Computed values

Task: estimate the mBEEF result for GaNiFeTi in F-43m (remark: not the ground state; doubtful).
Answer: magnetic moment 0.25 μB/atom

Task: estimate the DFT (r2SCAN) result for K2Mn2STeSe in Cm.
Answer: magnetic moment 1.43 μB/atom

Task: estimate the vdW-DF-cx result for SnCo2Cr in Fm-3m.
Answer: magnetic moment 1.00 μB/atom

Task: estimate the hybrid DFT (HSE06) result for V2MgO5 in Cmcm (under 6 GPa).
Answer: magnetic moment 0.25 μB/atom

Q: What does v2-sregTM give for Cu2Ni7 in P-31m?
A: The magnetic moment is 0.44 μB/atom.

Q: What does DFT (r2SCAN) give for PdMn7N2 in P4/mmm (remark: not the ground state; doubtful: the cells may be in different spin or electronic states, so their differences needn't come from the stated change)?
A: The magnetic moment is 1.99 μB/atom.

Q: What does DFT (r2SCAN) give for MnAu9Co2 in P4/mmm?
A: The magnetic moment is 0.70 μB/atom.

Q: What does hybrid DFT (HSE06) give for Co3Pt4Cu5 in P3m1 (+1.5% uniaxial strain along [11-20])?
A: The magnetic moment is 0.56 μB/atom.

Q: What does optB88-vdW give for VZrHfS6 in R3?
A: The magnetic moment is 0.11 μB/atom.

Task: estimate the rVV10 result for FeScBa2O6 in P4/mmm (120° spin spiral).
Answer: magnetic moment 0.00 μB/atom

Q: What does MS1 give for CuMnYSb2 in I-4m2 (remark: not the ground state)?
A: The magnetic moment is 0.72 μB/atom.

Task: estimate the DFT (r2SCAN) result for Co2ScBa3O9 in P-3m1.
Answer: magnetic moment 0.46 μB/atom

Q: What does HISS give for KCrF6 in R-3 (spins 120° spiral)?
A: The magnetic moment is 0.00 μB/atom.

Task: estimate the B3LYP result for MnZn6O8 in Fm-3m.
Answer: magnetic moment 0.20 μB/atom

Task: estimate the WC result for TaNbCo4Al2 in P4/mmm.
Answer: magnetic moment 0.46 μB/atom

Q: What does optB88-vdW give for wolframite-type NiMoO4 in P2/c?
A: The magnetic moment is 0.33 μB/atom.